RPBE gives a single Sn adatom on Rh(111) (unreacted with the surface) (remark: the same calculation in r2SCAN+rVV10 missed its lab check) an energy required to remove the adatom from the surface to vacuum as a free atom of 4.07 eV. DFT-r2SCAN gives an O atom (neighbours Ga at 1.96 Å (which has 5 O), In at 2.19 Å (6 O), In at 2.19 Å (5 O), In at 2.32 Å (7 O); 3.99 Å from the defect) at an O vacancy with one H 2.6 Å away (charge -1; as H on metal; the missing O was bonded to 3 In and 1 Zn; the metals nearest to the vacant site are Ga at 1.7 Å, In at 1.7 Å, In at 2.5 Å, In at 2.9 Å and Zn at 3.2 Å) in amorphous InGaZnO_x (In/Ga/Zn molar ratio 4/1/1) (remark: such values missed their lab check; a learned potential made the glass; metals trap two of the electrons, and in HSE06 such forms are almost never as stable as charge +1; the sign means little, as η is near 1) a nuclear quadrupole coupling constant C_Q of ¹⁷O of -2.38 MHz and an electric-field-gradient (EFG) asymmetry η of 0.84. G0W0@ωB97X-D3(BJ)//ωB97X-D3(BJ) predicts that gaseous Co(MeCp)(C4H6) (name: (butadiene)(methylcyclopentadienyl)cobalt) (remark: not checked against measurements) has an electron binding energy of occupied level 13, numbered downward from the highest with degenerate levels taken together of 13.8 eV, an electron binding energy of occupied level 14, numbered downward from the highest with degenerate levels taken together of 14.7 eV, an electron binding energy of occupied level 15, numbered downward from the highest with degenerate levels taken together of 16.5 eV, an electron binding energy of occupied level 16, numbered downward from the highest with degenerate levels taken together of 16.8 eV, an electron binding energy of occupied level 17, numbered downward from the highest with degenerate levels taken together of 17.5 eV and an electron binding energy of occupied level 18, numbered downward from the highest with degenerate levels taken together of 18.0 eV. r2SCAN with HSE06 band edges gives a Mn interstitial in ordered Ga0.25Al0.75P (P-43m) (ordered alloy) (remark: a lower state may be missing) a maximum stable charge state, q_max of 2 e and a q_min (lowest stable charge state) of 0.00 e. DLPNO-CCSD(T)/CBS//B3LYP-D4 plus ωB97M-V/SMD solvation predicts that F⁻ attack on SiH(SiH3)2–H (molecular model of silicon) in water with rupture of the Si–H bond (no extra explicit H2O, [etchant] = 1 M, associative mechanism) (remark: this method missed its lab check; with so few waters the separated reactants lie too high, so the etchant seems too reactive) has a ΔGIM relative to the sum of the isolated reactants (adduct intermediate, T = 25 °C) of -22.1 kJ/mol and a Gibbs free energy of the product complex relative to the separated reactants at 25 °C of 63.9 kJ/mol. r2SCAN+rVV10 gives an unsupported w-ZnO(0001) film (P6_3mc, 6 cation layers) (unpassivated) (remark: not checked against measurements; the relaxation didn't fully converge; it may have no barrier to the lower form; only metastable) an out-of-plane distance between metal-ion layers 1 and 2, numbered from the positively poled face of 2.439 Å, an out-of-plane distance between metal-ion layers 2 and 3, numbered from the positively poled face of 2.508 Å, an out-of-plane distance between metal-ion layers 3 and 4, numbered from the positively poled face of 2.496 Å, an out-of-plane distance between metal-ion layers 4 and 5, numbered from the positively poled face of 2.507 Å and an out-of-plane distance between metal-ion layers 5 and 6, numbered from the positively poled face of 2.520 Å. DFT-HSE06 predicts that Ca on In's site in zinc-blende InSb (F-43m) (remark: an unsure finite-size correction; spin-orbit coupling matters here, and is left out; may be too deep; a charge may not be stable; this method missed its lab check) has a trap level Et − Ev (0/−) of 0.26 eV and a trap depth Ec − Et (0/−) of 0.10 eV. optB88-vdW//rev-vdW-DF2 gives the reaction Ir(MeCp)(chd)* → Ir(chd)* + (MeCp)* on Ir(211) precovered with 7.7 O per nm² (1.82 nm² cell, chd: 1,3-cyclohexadiene) (remark: the same calculation in rev-vdW-DF2 missed its lab check on clean surfaces' barriers) an ETS relative to the gas-phase reactant of -2.34 eV.